Simulation summary

crystal  symmetry  case  method  result
zinc-blende ZnS  F-43m  Sn on S's site  r2SCAN  distance from the Sn atom to its nearest neighbour, S (charge +4) 2.62 Å; displacement of the Sn atom from the lattice site (charge +4) 1.55 Å; distance from the Sn atom to its nearest neighbour, Zn (charge -2) 2.39 Å; displacement of the Sn atom from the lattice site (charge -2) 0.05 Å
reactant complex of the gas-phase reaction Mo(cyclo[CH2CHCHCHCHCHCH])(CO)2 + Si(OH)(OSiH3)3 → MoH(OSi(OSiH3)3)(cyclo[CH2CHCHCHCHCHCH])(CO)2  -  singlet; second reactant: a molecular model of a lone silanol; surface modeled: silica  ωB97X-D3(BJ)  entropy at 298 K and 1 bar relative to the separated reactants -225.9 J/(mol K); Mo-Si distance (additional bond between the two reactants) 2.48 Å; Mo-Si Mayer bond order (additional bond between the two reactants) 0.71; Mo-H distance (additional bond between the two reactants) 1.74 Å; Mo-H Mayer bond order (additional bond between the two reactants) 0.54; C-Si distance (additional bond between the two reactants) 2.64 Å